| Compound | Symmetry | System | Theory | Result |
|---|---|---|---|---|
| Mn3Si | Fm-3m | +1% biaxial strain in the (001) plane | MACE-MPA-0 (machine-learned potential) | strain energy per atom 1.421 meV/atom; average in-plane stress (tensile positive) 2.082 GPa |
| Ti2PtAl3 | Cmmm | +3% shear strain between [100] and [010] | PET-OMat-S (machine-learned potential) | strain energy per atom 4.025 meV/atom; shearing stress 2.763 GPa |
| triclinic C₄F₂O₂Tl | P1̄ | +0.75% uniaxial strain along [010] | r²SCAN | strain energy per atom -0.040 meV/atom; uniaxial stress σ (positive in tension) 0.148 GPa |
| monoclinic Al₂CoCu₆Ru₃ | Cm | +3% uniaxial strain along [010] | PET-OMat-S (machine-learned potential) | strain energy per atom 1.137 meV/atom; uniaxial stress σ (positive in tension) 1.342 GPa |
| cubic AuCu | Pm3̄m | +1.2% biaxial strain in the (001) plane | EAM (force field) | strain energy per atom -0.102 meV/atom; average in-plane stress (tensile positive) -0.277 GPa |
| trigonal As₃B₂Ga₂Sb | P3m1 | +2% biaxial strain in the (10-10) plane, other dimensions held | PET-MAD-S 1.6 (machine-learned potential) | strain energy per atom 10.07 meV/atom; average in-plane stress (tensile positive) 3.944 GPa |
| tetragonal Hf₅Zn₃ | P4/mmm | -2% biaxial strain in the (001) plane | MACE-MPA-0 (machine-learned potential) | strain energy per atom 2.482 meV/atom; average in-plane stress (tensile positive) -1.053 GPa |
| cubic CoF₆Rb₂ | Fm3̄m | -3.6% uniaxial strain along [001], other dimensions held | MACE-MPA-0 (machine-learned potential) | strain energy per atom 2.576 meV/atom; uniaxial stress σ (positive in tension) -1.104 GPa |
| rhombohedral As₃B₅PSb | R3m | -1% biaxial strain in the (0001) plane | MACE-MPA-0 (machine-learned potential) | strain energy per atom 2.650 meV/atom; average in-plane stress (tensile positive) -2.946 GPa |
| cubic Co₄FeZr | F4̄3m | -3.6% biaxial strain in the (001) plane | CHGNet 0.3.0 (machine-learned potential) | strain energy per atom 19.94 meV/atom; average in-plane stress (tensile positive) -7.423 GPa |
| orthorhombic Ca₂O₄Sn | Pbam | +3% biaxial strain in the (010) plane, other dimensions held | PBEsol+D3(BJ) | strain energy per atom 21.62 meV/atom; average in-plane stress (tensile positive) 8.319 GPa |
| tetragonal In₅LiS₄Se₄ | P4̄2m | +2% uniaxial strain along [110], other dimensions held | r²SCAN | strain energy per atom 2.179 meV/atom; uniaxial stress σ (positive in tension) 1.400 GPa |